Computed values

Within r2SCAN, InLaS3 (space group P21/m) is found to have a C11 of 88.9 GPa, a C12 of 37.0 GPa, a C13 of 57.0 GPa, a C22 of 124 GPa, a C23 of 62.3 GPa and a C33 of 133 GPa.